Heusler InNi2Mg (110) surface (Fm-3m), t_film = 8.6 Å by r2SCAN => vacuum work function 4.30 eV
TlPdYb (P31m), Zr_Yb center, 1-in-9 replacement by r2SCAN => ΔE_sub 0.95 eV
AlInSrTe4 (100) surface (P4/nbm), t_film = 8.2 Å by HSE06 => ionisation energy 6.11 eV
AlCu5 (10-10) surface (P-62m), t_film = 3.8 Å by EAM (force field) => surface energy σ 1.55 J/m2
Bi2O3 (010) surface (Pbcn), t_film = 5.2 Å by r2SCAN+D4 (remark: doubtful: it includes the strain energy of another functional's geometry) => surface energy σ 0.37 J/m2
ThCs2I6, (111)-oriented film, with a thickness of about 14 Å, orientation given in the ordered crystal's own axes by r2SCAN => CBM depth below vacuum 2.57 eV
RbKBrI (P4/mmm), (110) surface, 6.9 Å film by HSE06+D3(BJ) => ionisation energy 6.52 eV
AgTi2 (100) surface (I4/mmm), t_film = 7.3 Å by r2SCAN => density of states N(E) averaged over approximately E_F ± 0.2 eV 1.208 states/eV per atom
Hf2ZrS2Se4 (C2/m), sheet, 1 layer by rVV10 => heat of formation -1.33 eV per atom
AuNiPdTi, (100)-oriented film, ~8 Å thick by TM => density of states N(E) averaged over approximately E_F ± 0.2 eV 0.926 states/eV per atom
ordered Ba0.5Sr0.5Te (R-3m), Vac_Te× center, 28-atom simulation cell by HSE06 (remark: doubtful: the moment doesn't fit the electron count, so bands are partly filled on this k-mesh) => calculated largest E_g near the Fermi energy 1.465 eV, calculated ε(lowest unoccupied) − ε(highest occupied) 0.000 eV, total spin moment m_s of the cell 0.750 μ_B, largest local magnetic moment (spin contribution) 0.021 μ_B
Pd6Ca8Sr (R-3) by PET-OMat-S (machine-learned potential) => softest optical mode frequency at q = 0 (negative if unstable) 46.98 cm^-1